Calculated properties

CsReO$_{2}$Cl$_{4}$ (P2$_{1}$/c) was studied in r²SCAN, where its theoretical direct band gap equals 1.77 eV and its theoretical E$_{g}$ (with SOC) equals 1.68 eV.

GaBF$_{4}$ (I$\bar{4}$2m) was studied in HSE, where its theoretical direct band gap equals 6.23 eV and its theoretical E$_{g}$ (with SOC) equals 6.04 eV.